Y₄Mg₅Ag (space group C2/m) was studied in r2SCAN, where its electrons per atom (filled shells, Y 4d) equals 2.5, its band centre from the Fermi level (filled shells, Y 4d) equals -1.23 eV, its electrons per atom (filled shells, Ag 4d) equals 9.8 and its band centre from the Fermi level (filled shells, Ag 4d) equals -4.99 eV.
Within r2SCAN, ErMnNi₄ (space group F4̄3m) is found to have an electrons per atom (filled shells, Er 5d) of 2.7, a band centre from the Fermi level (filled shells, Er 5d) of -2.80 eV, an electrons per atom (filled shells, Mn 3d) of 5.5, a band centre from the Fermi level (filled shells, Mn 3d) of -3.26 eV, an electrons per atom (filled shells, Ni 3d) of 8.8 and a band centre from the Fermi level (filled shells, Ni 3d) of -1.99 eV.